Calculated properties

Task: estimate the MACE-MPA-0 (machine-learned potential) result for Ba<sub>3</sub>Mn<sub>3</sub>Zn<sub>3</sub>Se<sub>8</sub>S (#1) (intermediate pair configuration) (remark: not the ground state).
Answer: defect pairing energy (negative when pairing is favourable) -0.030 eV